Simulation summary

According to MACE-MPA-0 (machine-learned potential), CoIr (C2/m) (remark: without LO-TO splitting) has a highest zone-center phonon of 204 cm-1.
At the PBE level, Ni2CoFe (Pmm2) (remark: without LO-TO splitting) shows a highest zone-center phonon of 277 cm-1.
According to SevenNet-0 (machine-learned potential), RbAlO2 (Pna21) (remark: without LO-TO splitting) has a highest zone-center phonon of 889 cm-1.
At the PET-OMat-S (machine-learned potential) level, La2SbBi (R-3m) (remark: without LO-TO splitting) shows a highest zone-center phonon of 132 cm-1.
According to EAM (force field), PdCoFe2 (P4/mmm) (remark: without LO-TO splitting) has a highest zone-center phonon of 283 cm-1.
According to PBEsol, GeSi3C3Sn (P3m1) (remark: without LO-TO splitting) has a highest zone-center phonon of 803 cm-1.
At the PET-MAD-S 1.6 (machine-learned potential) level, MoW2TaN4 (P3m1) (remark: without LO-TO splitting) shows a highest zone-center phonon of 563 cm-1.
At the MACE-MPA-0 (machine-learned potential) level, Fe2CoNi (Pmma) (remark: without LO-TO splitting) shows a highest zone-center phonon of 229 cm-1.
At the PET-OMAD-S+D3(BJ) (machine-learned potential) level, ScSbSe2Te (R3m) (remark: without LO-TO splitting) shows a highest zone-center phonon of 260 cm-1.
According to PET-MAD-S 1.6 (machine-learned potential), ordered W0.75Mo0.25Si2 (Cmmm) (remark: without LO-TO splitting) has a highest zone-center phonon of 443 cm-1.
According to revPBE, AlGaInAs3 (P3m1) (remark: without LO-TO splitting) has a highest zone-center phonon of 343 cm-1.
According to PBE, ordered Hf0.5Zr0.5N (P4/mmm) (remark: without LO-TO splitting) has a highest zone-center phonon of 501 cm-1.
According to PET-OMAD-S+D3(BJ) (machine-learned potential), Bi2In2As3Br3 (Cm) (remark: without LO-TO splitting) has a highest zone-center phonon of 210 cm-1.
At the MACE-MPA-0 (machine-learned potential) level, CuSn4 (Ccce) (remark: without LO-TO splitting) shows a highest zone-center phonon of 136 cm-1.
At the SevenNet-0 (machine-learned potential) level, NiAuSn8 (C222) (remark: without LO-TO splitting) shows a highest zone-center phonon of 149 cm-1.
According to LDA, ScGeBiTe4 (R3m) (remark: without LO-TO splitting) has a highest zone-center phonon of 236 cm-1.